First-principles data

crystal	symmetry	case	theory	remark	result
orthorhombic palladium disulfide	Pbca	-	AM05	-	DOS near EF (about ±0.4 eV) 0.176 states/eV per atom
orthorhombic MoS8TaW2	Pmm2	shear strain of +2.25% between the [100] and [001] directions	DFT-PBE	-	DOS near EF (about ±0.4 eV) 0.211 states/eV per atom
orthorhombic CdNiO4	Imma	at 6 gigapascals	DFT-PBEsol	-	DOS near EF (about ±0.4 eV) 0.257 states/eV per atom
monoclinic Si4TiV	P21/m	-	WC	-	DOS near EF (about ±0.4 eV) 0.507 states/eV per atom
monoclinic Co6HfSi6Zr2	C2/m	ε_biax = -1.6% in the (001) plane	DFT (r2SCAN)	-	DOS near EF (about ±0.4 eV) 0.461 states/eV per atom; strain-induced change in total energy 9.349 meV per atom; mean in-plane normal stress in the tension-positive convention -7.212 GPa
monoclinic Al3As8B5	Pm	at 3 gigapascals	DFT (LDA)	-	DOS near EF (about ±0.4 eV) 0.228 states/eV per atom
TiNbN2	C2/m	+1.6% uniaxial strain along [100]	DFT (r2SCAN)	-	DOS near EF (about ±0.4 eV) 0.408 states/eV per atom
monoclinic AsB4In2N5	Cm	-	rVV10	doubtful	DOS near EF (about ±0.4 eV) 0.122 states/eV per atom
HfZr5N6	P-6m2	+1% biaxial strain in the (10-10) plane	DFT-PBEsol	-	DOS near EF (about ±0.4 eV) 0.279 states/eV per atom; strain-induced change in total energy 4.047 meV per atom; mean in-plane normal stress in the tension-positive convention 5.638 GPa
monoclinic ordered Zr0.5Ti0.5Si2	C2/m	-	LAK	-	DOS near EF (about ±0.4 eV) 0.232 states/eV per atom
rhombohedral AsGa7Sb6	R3m	-	PW91	doubtful	DOS near EF (about ±0.4 eV) 0.034 states/eV per atom
rhombohedral C2CrTa	R-3m	collinear AFM, moments changing sign from one (10-11) plane to the next	DFT-PBEsol	-	DOS near EF (about ±0.4 eV) 0.440 states/eV per atom; highest spin moment of any atom 1.543 μB; ΔE vs. ferromagnetic start -21.86 meV per Cr atom
Ti4Co7Ge3Si3	R3m	-	DFT-PBEsol	doubtful: the average over energy may be far from the value at the Fermi level itself, and can even change the other way	DOS near EF (about ±0.4 eV) 0.746 states/eV per atom
WHfSi2O8	Pm	-	BLYP	doubtful	DOS near EF (about ±0.4 eV) 0.251 states/eV per atom
orthorhombic MoS4Sn	Imma	-	SCAN	-	DOS near EF (about ±0.4 eV) 0.478 states/eV per atom
Pt5Pd3Pb2Ge2	Pmm2	at 4.5 GPa	DFT-PBE	-	DOS near EF (about ±0.4 eV) 0.395 states/eV per atom
rhombohedral ordered Hf0.25Zr0.5Ti0.25Se2	R3m	-	DFT (r2SCAN)	-	DOS near EF (about ±0.4 eV) 0.343 states/eV per atom
trigonal AgCoCuPd	P3m1	ε_biax = +2.4% in the (0001) plane	DFT-PBEsol	-	DOS near EF (about ±0.4 eV) 0.833 states/eV per atom; spin polarization near the Fermi level -60.01 %; highest spin moment of any atom 1.842 μB; mean in-plane normal stress in the tension-positive convention 4.545 GPa
orthorhombic C6Cr3NbTa2	Pmmm	+1.5% uniaxial strain parallel to [010]	DFT-PBEsol	-	DOS near EF (about ±0.4 eV) 0.526 states/eV per atom; spin polarization near the Fermi level 39.68 %; highest spin moment of any atom 1.940 μB; strain-induced change in total energy 3.843 meV per atom; uniaxial stress (tension positive) 8.423 GPa
cubic palladium diselenide	Pa-3	+3% biaxial strain in (010), no Poisson relaxation	vdW-DF-cx	-	DOS near EF (about ±0.4 eV) 0.591 states/eV per atom
WNb2VO8	Pmmm	-	DFT-PBEsol	-	DOS near EF (about ±0.4 eV) 0.504 states/eV per atom; spin polarization near the Fermi level 33.10 %; highest spin moment of any atom 1.334 μB
orthorhombic CaIn10Rh2Zr	Pmmm	-3.6% strain along the [001] axis, no transverse cell relaxation	WC	-	DOS near EF (about ±0.4 eV) 0.399 states/eV per atom
trigonal B5In3N8	P3m1	-	r2SCAN+SOC	-	DOS near EF (about ±0.4 eV) 0.248 states/eV per atom
orthorhombic I4Sb	Imma	-	PBEsol+D3(BJ)	doubtful	DOS near EF (about ±0.4 eV) 0.698 states/eV per atom
trigonal Al10NbW	P312	-	DFT-PBE	doubtful	DOS near EF (about ±0.4 eV) 0.293 states/eV per atom
trigonal ordered NbS0.75SeTe0.25	P3m1	-	DFT (r2SCAN)	-	DOS near EF (about ±0.4 eV) 0.727 states/eV per atom
ZrWMo2S8	Pmm2	+2% uniaxial strain along [100], other dimensions held	PBE+D3(BJ)	doubtful: the average over energy may be far from the value at the Fermi level itself, and can even change the other way	DOS near EF (about ±0.4 eV) 0.305 states/eV per atom
AlC2Ta3 MAX phase	-	-	DFT-PBE	-	DOS near EF (about ±0.4 eV) 0.191 states/eV per atom
ScHfMo2Ga2	Amm2	-3% uniaxial strain along [010]	DFT-PBE	doubtful: the average over energy may be far from the value at the Fermi level itself, and can even change the other way	DOS near EF (about ±0.4 eV) 0.706 states/eV per atom
hexagonal B4Rh5	P63/mmc	at 4 gigapascals	DFT-PBEsol	-	DOS near EF (about ±0.4 eV) 0.323 states/eV per atom
orthorhombic AuNi5Zn6	Pmmm	-	DFT (r2SCAN)	-	DOS near EF (about ±0.4 eV) 0.318 states/eV per atom
monoclinic S8Sn3V	P2/m	-1.6% uniaxial strain parallel to [010]	PBE+D3(BJ)	-	DOS near EF (about ±0.4 eV) 0.312 states/eV per atom; spin polarization near the Fermi level 46.90 %; highest spin moment of any atom 0.727 μB; strain-induced change in total energy 1.969 meV per atom; uniaxial stress (tension positive) -1.911 GPa